{"formula": "AlB2N2P", "sg": "Imm2", "case": "(100) surface plane, film 7.7 angstroms in thickness", "xc": "PBE+D3", "density of states within about 0.2 eV of the Fermi energy [states/eV per atom]": 0.142}
{"formula": "ordered BiSbS1.5Te1.5", "case": "chlorine-on-sulfur substitution (Cl_S) (next to 3 Sb) in a sheet, 1/6 substitution", "xc": "DFT (PBEsol)", "electron work function [eV]": 4.49}
{"formula": "ordered LiTa0.5Nb0.5O3", "sg": "R-3", "case": "(11-20) surface plane, film 10.4 angstroms in thickness", "xc": "WC", "remark": "doubtful: it includes the strain energy of another functional's geometry", "surface energy [J/m2]": 1.19}
{"formula": "ZrTiO4", "sg": "I-4m2", "case": "(100) surface, 3.9 Å film", "xc": "DFT (PBE)", "mean distance to the closest neighbouring atom [angstrom]": 1.910, "film thickness (nucleus to nucleus) [angstrom]": 3.258, "min. internuclear distance [angstrom]": 1.792}